DFT results

[HISS+SOC] Hf5SSe9 [P3m1]: theoretical bandgap = 1.2 eV
[DFT-HSE06] Au2CNRh2Sr4 [I4/mmm]: theoretical bandgap = 0.0 eV
[DFT-HSE06] Co5Fe [Cmmm], using the Cu5Fe cell parameters (remark: doubtful: the cell isn't fully relaxed): theoretical bandgap = 0.0 eV
[DFT-HSE06] Al3As7Ga4 [R3]: theoretical bandgap = 2.0 eV
[optB88-vdW] CaMnO2 [P4/mmm] (remark: not the ground state): theoretical bandgap = 0.0 eV
[DD-PBE0] YIrH6 [R-3m]: theoretical bandgap = 2.7 eV
[DD-r²SCANH] AgSc4AlSe8 [P-42m] (remark: doubtful: the step to a band edge, which was taken from another method's bands, may not hold here): theoretical bandgap = 2.9 eV
[DFT-r2SCAN] La3LuNi4Sn2 [Amm2]: theoretical bandgap = 0.0 eV
[DFT-r2SCAN] Cu2Rh5 [Immm], -1.2% axial strain in the [001] direction: theoretical bandgap = 0.0 eV
[GLLB-SC] lithium aluminium oxide [P6_3/mmc], P = 4 GPa: theoretical bandgap = 7.7 eV
[evGW0@r²SCAN] CH4N2Se [P4/nmm], P = 1 GPa: theoretical bandgap = 6.7 eV
[DFT-r2SCAN] Cu6TaTe8V [P-4m2], +2% equibiaxial strain in (110): theoretical bandgap = 0.8 eV
[HSEsol] Cu2NiO4Sn [P2/m], up-down-up-down spin configuration (remark: doubtful: the k-points may have missed a band edge, or a crossing of bands): theoretical bandgap = 2.0 eV
[PBEsol+SOC] Pd3In2 [P-3m1]: theoretical bandgap = 0.0 eV
[DFT-PBEsol] PbSn4O9 [C2]: theoretical bandgap = 2.2 eV
[DFT-HSE06] Bi3O [P6_3/mcm]: theoretical bandgap = 0.0 eV
[DFT-PBEsol] GeSi2 [P-3m1], -2.4% equibiaxial strain in (0001): theoretical bandgap = 0.0 eV
[v2-sregTM] MgPdPt4Sb [P4/mmm]: theoretical bandgap = 0.0 eV
[rev-vdW-DF2] Cd3CeLaPb3 [P-4m2], -2.4% equibiaxial strain in (100): theoretical bandgap = 0.0 eV
[PBEsol+DMFT] FeSc4 [I4/m]: theoretical bandgap = 0.0 eV
[vdW-DF3-opt1] PtS6Zr2 [P-31m], +1% equibiaxial strain in (0001): theoretical bandgap = 1.1 eV
[DFT-HSE06] AgCuSe4Y2 [C2/m], C2/m site ordering, fraction of unlike pairs = 100%: theoretical bandgap = 2.1 eV
[DFT-PBEsol] AuHgLa2Si2 [P-6m2]: theoretical bandgap = 0.0 eV
[TM] indium mononitride [F-43m], P = 10 GPa: theoretical bandgap = 0.0 eV; vs lab value: InN (zincblende, F-43m) at ambient pressure: band gap = 0.61 eV (direct)
[PBEsol0] SrCaZnP2 [Cmc21]: theoretical bandgap = 2.2 eV
[optPBE-vdW] Ni5Zn [Cmmm]: theoretical bandgap = 0.0 eV
[DFT-HSE06] AuO6ScSr2 [Fm-3m]: theoretical bandgap = 3.3 eV
[HSE06+D3(BJ)] C12H14Ru [P2_12_12_1], P = 4.5 GPa (remark: doubtful: the cell isn't fully relaxed): theoretical bandgap = 4.0 eV
[DFT-PBEsol] Sr6AgIn [I4/mmm], +0.75% uniaxial strain along [110]: theoretical bandgap = 0.0 eV
[GW (G₀W₀@HSE06)] Ag2Cl6NaSc [R3], P = 6 GPa: theoretical bandgap = 5.9 eV
[DFT-HSE06] CaGeTe2 [P4/mmm]: theoretical bandgap = 1.1 eV
[DFT-PBEsol] Cu2H4KRb [F-43m]: theoretical bandgap = 2.2 eV